Calculated properties

a-Nb₀.₈₇Ti₀.₁₃Ox by r²SCAN+rVV10 (remark: a learned potential made the glass) -> mean number of nearest neighbours around a cation 5.55, mean bond distance 1.952 angstrom, formation energy -2.88 eV atom⁻¹
a-Si₀.₅₁B₀.₃₆Y₀.₁₃O₁.₇₆ by r²SCAN+rVV10 (remark: a learned potential made the glass) -> mean number of nearest neighbours around a cation 3.93, mean bond distance 1.693 angstrom, formation energy -2.92 eV atom⁻¹